Computed values

With ωB97M-V//ωB97X-D3(BJ), we obtain for the HfF4⁻ + AsH3⁺ ion-pair channel of gas-phase HfF4(AsH3) under electron impact (remark: not checked against measurements) a 0 K thermochemical threshold energy of 9.64 eV.

With PBEsol on r2SCAN+rVV10 geometries, we obtain for a freestanding (111)-oriented nonpolar Pbcn HfO2 thin film with a thickness of 5 cation layers (Miller indices referred to a 4.9 × 5.7 × 5.2 Å cell, under -3% biaxial strain, clean surfaces) (remark: not checked against measurements; the film left that phase as it relaxed, and what it became depends on the search) a (E_slab − N·E_bulk)/(2A), with E_bulk at the same strain as the slab of 1.022 J m-2, a total energy referenced to the zero-strain bulk monoclinic phase (space group P21/c) of 484.1 meV per cation and a magnitude of the vacuum-level step across the film of 0.00 eV.

Calculations on e + SrCl → Sr+ + Cl- + e (ion-pair production, gas phase) with r2SCAN-D4//ωB97X-D3(BJ) (remark: not checked against measurements) yield a 0 K thermochemical threshold energy of 6.47 eV.

With rev-vdW-DF2, we obtain for H2O(ads) → OH(ads) + H(ads) on Si-terminated RhSi(011) (MnP type, axes b < a < c) a d(O–H) at the transition state for the bond being cleaved of 1.26 angstrom, an imaginary frequency of the transition state (magnitude, rigid slab) of 1182 cm-1, a q_Bader(ads) at the TS of -0.34 e and a zero-point energy contribution to the forward activation barrier of -0.16 eV.